formula  space group  system  method  remark  highest zone-center phonon frequency [cm-1]
MgCd₃Zn₃S₇ (magnesium cadmium zinc sulfide)  R3m  -  DFT-r2SCAN  without LO-TO splitting  397
Tl₂ICl  Amm2  biaxially strained by +0.5% in the (001) plane  r²SCAN+rVV10  without LO-TO splitting  107